Calculated properties

the Cl-transfer step from adsorbed SiCl3 to the Ru(0001) surface, SiCl3* → SiCl2* + Cl* was studied in optB88-vdW//rev-vdW-DF2 (remark: not checked against measurements), where its reaction energy with each species adsorbed separately equals -0.78 eV.

Within rev-vdW-DF2, the reaction cyclo[CH(O)CH2CH2CHCHCH]* → cyclo[CH(O)CH2CHCHCHCH]* + H* on Mo(110) (remark: not checked against measurements) is found to have a reaction energy with each species adsorbed separately of -0.57 eV.

Within RPBE//rev-vdW-DF2, the elementary step SiHF* + * → SiH* + F* on tetragonal MoSi2(112) with Si termination (remark: not checked against measurements; the surface itself rearranges) is found to have a reaction energy with each species adsorbed separately of -0.38 eV.

the reaction cyclo[C(CH2CH3)(SiCl)CHCHCHCH]* → (EtCp)* + SiCl* on Ru/Si-terminated CsCl-type RuSi(110) was studied in rev-vdW-DF2 (remark: not checked against measurements), where its reaction energy with each species adsorbed separately equals 0.12 eV.

The reaction O-H* + Ru(EtCp)2 → O-Ru(EtCp)* + EtCpH (Ru(EtCp)2 = bis(ethylcyclopentadienyl)ruthenium) at a full inhibitor layer of methanesulfonic acid (bound by MeSO3H + OH* → CH3SO3* + H2O; 3.4 per nm²), less one molecule per cell, on amorphous SiO2 surface bearing 4.1 OH groups per nm² (lateral cell area: 1.45 nm²) was studied in ωB97M-V//r2SCAN+rVV10 (remark: not checked against measurements; one patch of a glass that a learned potential made; the slab has a lower form), where its ΔE, separated reactants → adsorbed products equals 1.21 eV and its net reaction energy with reactants and products at infinite separation equals 1.67 eV.

the reaction AlBr* + H* → Al* + HBr* on Al-terminated γ-TiAl(110) was studied in r2SCAN+rVV10//rev-vdW-DF2 (remark: this method puts whole depositions too far uphill; the slab's lower magnetic state isn't used), where its reaction energy with each species adsorbed separately equals 2.78 eV.

the bimolecular surface step from Al(N(CH3)2)2* + TiCl4* to Al(N(CH3)2)2Cl* + TiCl3* on Al3Ti(110) terminated by Al atoms was studied in r2SCAN+rVV10//rev-vdW-DF2 (remark: this method puts whole depositions too far uphill; may include the slab's own magnetism), where its reaction energy with each species adsorbed separately equals -0.06 eV.

MoN(CO)2* → Mo(CO)2* + N* on the Mo/N-terminated β-Mo2N(001) surface was studied in r2SCAN+rVV10//rev-vdW-DF2 (remark: this method puts whole depositions too far uphill; the surface itself rearranges), where its reaction energy with each species adsorbed separately equals -0.34 eV.

The reaction O-H* + SiMe3(OMe) → O-SiMe3* + MeOH (SiMe3(OMe) = methoxytrimethylsilane) on amorphous HfO2 surface bearing 6.7 OH groups per nm² (lateral cell area: 1.19 nm²) was studied in optB88-vdW//r2SCAN+rVV10 (remark: not checked against measurements; one patch of a glass that a learned potential made), where its ΔE, separated reactants → adsorbed products equals -1.13 eV, its net reaction energy with reactants and products at infinite separation equals -0.37 eV and its product desorption energy equals 0.76 eV.

The reaction MoCl5 → MoCl4* + Cl* at a full inhibitor layer of hexanethiol (bound by HexSH → C6H13S* + ½ H2; 5.6 per nm²), less one molecule per cell, on bare TiN(100) (1.78 nm² cell) was studied in r2SCAN+rVV10 (remark: not checked against measurements; other bonds change too; the inhibitors move aside, over an unknown barrier), where its ΔE, separated reactants → adsorbed products equals -3.76 eV.

Within r2SCAN+rVV10//rev-vdW-DF2, TiI4(ads) → TiI3(ads) + I(ads) on C54-TiSi2(131) (Si/Ti termination, a < b < c) (remark: this method puts whole depositions too far uphill) is found to have a reaction energy with each species adsorbed separately of -0.61 eV.

the reaction Si2H6* + Cl* → SiH3SiH2* + HCl* on Co/Si-terminated CoSi(100) was studied in RPBE//rev-vdW-DF2 (remark: not checked against measurements), where its reaction energy with each species adsorbed separately equals 0.48 eV.

Within optB88-vdW//r2SCAN+rVV10, the reaction Ru(tmm)(CO)3 → C7H5O3Ru* + H* (by C-H scission; Ru(tmm)(CO)3 = tricarbonyl(trimethylenemethane)ruthenium) at a full inhibitor layer of 3-hexyne (bound by hexyne → C6H9* + ½ H2; 3.4 per nm²) on pristine W(110) (lateral cell area: 1.48 nm²) (remark: not checked against measurements) is found to have a ΔE, separated reactants → adsorbed products of 1.61 eV.

the reaction Al(dmap)I2* → Al(dmap)I* + I* on Al/Ni-terminated NiAl(110) (dmap: 1-dimethylamino-2-propoxide) was studied in rev-vdW-DF2 (remark: this method puts whole depositions too far uphill; a bond is so stretched that an adsorbate may be little more than its pieces), where its reaction energy with each species adsorbed separately equals -0.62 eV.

Within r2SCAN+rVV10//rev-vdW-DF2, the reaction AlH3* + CoCl2* → AlH3Cl* + CoCl* on Al/Co-terminated CoAl(110) (remark: this method puts whole depositions too far uphill; the energy of spin polarization is rev-vdW-DF2's; the program warned about an electronic state; the slab's lower magnetic state isn't used) is found to have a reaction energy with each species adsorbed separately of -0.11 eV.

the reaction AlCl2* → AlCl* + Cl* on Al-terminated RuAl(100) was studied in rev-vdW-DF2 (remark: this method puts whole depositions too far uphill), where its reaction energy with each species adsorbed separately equals 0.10 eV.